DD-r²SCAN gives a complex of a magnesium-on-silicon substitution and a titanium-on-silicon substitution in 4H-SiC [P63mc] (kk configuration on Si sites, total magnetic moment 1 μ_B for q = -1 and 0 μ_B for q = -2) (remark: such barriers missed their lab check, and real ones can be far lower) a ΔE_b for electron capture, q = -1 (classical, from potential energy curves along the configuration coordinate) of 1.77 eV, an electron capture barrier from Marcus theory (initial charge state -1) of 2.16 eV and a non-radiative hole-capture barrier by Marcus theory, starting from charge state -2 of 0.48 eV.

HSE gives Y on Ca's site in CaF2 [Fm-3m] (net spin 0 μB at charge +1 and 1 μB at charge 0) (remark: one charge is never the lowest (negative U); from an extrapolated curve; such barriers missed their lab check, and real ones can be far lower) a ΔE_b for electron capture, q = +1 (classical, from potential energy curves along the configuration coordinate) of 0.17 eV and an electron capture barrier from Marcus theory (initial charge state +1) of 0.18 eV.

HSE predicts that a complex of a hafnium-on-gallium substitution and a gallium vacancy in beta-Ga2O3 [C2/m] (first Ga site 4-coordinate by O, mean 1.84 Å, second Ga site 4-coordinate by O, mean 1.84 Å, spin-only moments 2 μB (charge +2) and 1 μB (charge +1)) (remark: one charge is never the lowest (negative U); the pair isn't bound at some charges; the carrier changes its orbital on the way; one vibration describes it poorly; from an extrapolated curve; such barriers missed their lab check, and real ones can be far lower) has a ΔE_b for electron capture, q = +2 (classical, from potential energy curves along the configuration coordinate) of 0.03 eV.

HISS gives Zr on Sc's site in cubic Sc2O3 [Ia-3] (on the Sc site with 6 O neighbours at a mean 2.12 Å, net spin 0 μB at charge +1 and 1 μB at charge 0) (remark: one charge is never the lowest (negative U); from an extrapolated curve; such barriers missed their lab check, and real ones can be far lower) a ΔE_b for electron capture, q = +1 (classical, from potential energy curves along the configuration coordinate) of 0.07 eV and an electron capture barrier from Marcus theory (initial charge state +1) of 0.08 eV.